Simulation summary

According to r2SCAN meta-GGA, Ta$_4$NbMo$_3$ in Pmmm, no. 47 has a heat of formation of -0.14 eV atom⁻¹.
According to r2SCAN meta-GGA, K$_2$Pt$_3$O$_8$ in C2/m, no. 12 has a heat of formation of -0.91 eV atom⁻¹.
According to r2SCAN meta-GGA, CeRh$_2$GeSi in I4mm, no. 107 has a heat of formation of -1.03 eV atom⁻¹.
At the r2SCAN meta-GGA level, Ni$_3$Si in I-4, no. 82 shows a heat of formation of -0.36 eV atom⁻¹. Experiment gives Ni3Si (β', cubic, Pm-3m) a formation enthalpy of -35.5 kcal/mol, or -0.385 eV/atom.
According to r²SCAN+U, monoclinic TmCu4Al7O16 in P2/m has a heat of formation of -2.62 eV atom⁻¹.
According to r2SCAN meta-GGA, ZrSn2 in Fddd has a heat of formation of -0.43 eV atom⁻¹.
According to r2SCAN meta-GGA, Ni$_2$AlSi in P2$_1$, no. 4 has a heat of formation of -0.57 eV atom⁻¹.
According to r2SCAN meta-GGA, RbIrS$_2$ in R-3m, no. 166 has a heat of formation of -0.84 eV atom⁻¹.
According to r2SCAN meta-GGA, Mg2IrSi in P63/mmc has a heat of formation of -0.64 eV atom⁻¹.
According to r2SCAN meta-GGA, Sr7ScRh8Te8O48 in C2 has a heat of formation of -1.63 eV atom⁻¹.
At the r²SCANh level, Lu$_{12}$Sb$_3$PO$_{28}$ in C2/m, no. 12 shows a heat of formation of -3.25 eV atom⁻¹.
At the r2SCAN meta-GGA level, Cu$_2$MnTe$_3$ in Pmmn, no. 59 shows a heat of formation of -0.23 eV atom⁻¹.
At the r²SCANh level, PbMg$_{17}$Zn$_{18}$Se$_{18}$S$_{18}$ in P3m1, no. 156 shows a heat of formation of -1.24 eV atom⁻¹.
At the r2SCAN meta-GGA level, IrB$_2$ in C2/m, no. 12 shows a heat of formation of -0.04 eV atom⁻¹.
At the r²SCAN+rVV10 level, Na2Ga7Ge in P-4m2 shows a heat of formation of -0.14 eV atom⁻¹.
At the r²SCAN+rVV10 level, NiV$_9$O$_{15}$ in P-1, no. 2 shows a heat of formation of -2.59 eV atom⁻¹.
According to HSEsol, SrHgS2 in C2/m has a heat of formation of -1.27 eV atom⁻¹.
According to r2SCAN meta-GGA, Ti$_3$NbC$_4$ in Cmmm, no. 65 has a heat of formation of -0.92 eV atom⁻¹.
At the r2SCAN meta-GGA level, hexagonal perovskite Ba$_5$Ta$_4$O$_{15}$ shows a heat of formation of -3.31 eV atom⁻¹.
At the GGA-PBEsol level, HfZrN$_2$ in R-3m, no. 166 shows a heat of formation of -1.91 eV atom⁻¹.
According to r2SCAN meta-GGA, LaCoNi4 in Cmmm has a heat of formation of -0.17 eV atom⁻¹. As measured, LaCoNi4 (CaCu5 type, P6/mmm) has a formation enthalpy of -147.3 kJ/mol (298 K).
According to r²SCAN+rVV10, AsTeSe in C2/m, no. 12 has a heat of formation of -0.04 eV atom⁻¹.
At the r2SCAN meta-GGA level, 6H-RbMgF$_3$ shows a heat of formation of -3.54 eV atom⁻¹.
According to r2SCAN meta-GGA, Ta$_{44}$MnB$_{90}$ in C2/m, no. 12 has a heat of formation of -0.68 eV atom⁻¹.